Calculated properties

DFT (r2SCAN) run on Mg6PdHf5Br36 (magnesium palladium hafnium bromide) (space group P321, #150), (10-10) facet finished: surface energy γ = 0.18 J/m2
r2SCAN+U run on Ge1 O32 V1 W7 Y7 (space group P1, #1) finished: mass per unit volume = 7.13 g/cm3, E_hull (compound itself excluded from the hull) = 108 meV per atom
DFT (r2SCAN) run on Zr4TaN5 (space group I4/mmm) finished: average volume per atom = 11.8 A^3/atom
DFT (r2SCAN) run on WSe (tungsten selenide) (space group P63/m, #176), (21-30) facet finished: workfunction = 5.44 eV